First-principles data

Compound & Symmetry & Case & Theory & Work function [eV] \\
\hline
ScZrGa$_{2}$Ge$_{2}$ & Amm2 & (010) surface plane, 7.7 Å slab & PBEsol & 4.12 \\